Simulation summary

monoclinic NbBr3Cl (C2/m) by r2SCAN+rVV10 → VB1–VB2 splitting 0.21 eV